Calculated properties

TaOCl₂ (tantalum oxide dichloride) [No. 12] / r²SCAN / net moment 0.00 μB/atom
La₂RhPt₄Si₃ [No. 72] / r²SCAN / net moment 0.00 μB/atom
Rb₂PdCl₅ [No. 139] / HSEsol / energy of formation -1.41 eV/atom
Ac₂CoMnO₆ [No. 12] / PBE+U / largest atomic moment 2.97 μB / magnetisation 0.55 T / lead of parallel spins over the best other order 41 meV per magnetic atom
CsBrF₂ [No. 123] / r²SCAN / net moment 0.00 μB/atom
malayaite (CaSnSiO₅) / PBE / energy of formation -2.48 eV/atom
GaIrSe [No. 31] / r²SCAN / volume 17.7 Å³/atom
CuAsSe₂ [No. 8] / r²SCAN+rVV10 / density 5.69 g/cm³ / cohesive energy 3.25 eV/atom / states at Fermi level 0.045 per eV per atom
Mg₃InGaO₆ [No. 160] / r²SCAN / volume 11.7 Å³/atom
V₃SBr₇ [No. 156] / r²SCAN+U+rVV10 / net moment 0.55 μB/atom
HfSeS [No. 156] / r²SCAN+D4 / calculated band gap 1.06 eV
Tl₂HgF₆ [No. 129] / r²SCAN / net moment 0.00 μB/atom
Ba₂HfSe₄ [No. 139] / r²SCAN / energy of formation -2.04 eV/atom
RbTl₄Br₅ [No. 166] / HSE06 / calculated band gap 3.15 eV
TiCr₂ [No. 139] / r²SCAN / energy of formation 0.07 eV/atom
Ca₂AgBiS₄ [No. 13] / r²SCAN / calculated band gap 1.09 eV